When Cu substituting for Zn in a sheet of SnZnS$_2$ (tin zinc sulfide) (1 in 8) is calculated with GGA-PBEsol, the energy of substitution is 1.4 eV.
When Al substituting for Ga in Ga$_2$HgPo$_4$ (No. 121) (1 in 10) is calculated with vdW-DF2 (remark: doubtful: it includes the strain energy of another functional's geometry), the energy of substitution is -0.5 eV.
When Si substituting for Mn in L12 Pt$_3$Mn (No. 221) (1 in 8) is calculated with r²SCAN, the energy of substitution is 0.9 eV.
We ran PET-OMat-S (machine-learned potential) on Ru substituting for Co (next to 10 Co and 2 Nb) in NbCo$_5$ intermetallic (No. 15) (1 in 30) and found that its energy of substitution is 0.1 eV.